Calculated properties

r²SCAN run on Mg5AgIn4 (P4/mmm) finished: cell length a = 3.282 Å, length of lattice vector c = 20.26 Å
r²SCAN run on monoclinic La3Ir8In (Cm) finished: cell length a = 9.377 Å, lattice constant b = 5.414 Å, length of lattice vector c = 9.420 Å
r²SCAN run on orthorhombic Ti2O3 (titanium sesquioxide) (Immm), Zr(Ti), 12.5% Zr finished: cell length a = 3.010 Å, lattice constant b = 3.964 Å, length of lattice vector c = 9.112 Å, avg. dopant–NN distance (6 neighbors) = 2.115 Å, lattice volume change on a per-atom basis = 3.527 %
r²SCAN run on Zr2Ni2Ag (P4/mbm), Al substituting for Ni, 1 in 12 finished: cell length a = 7.112 Å, length of lattice vector c = 3.302 Å, avg. dopant–NN distance (9 neighbors) = 2.775 Å, lattice volume change on a per-atom basis = 1.441 %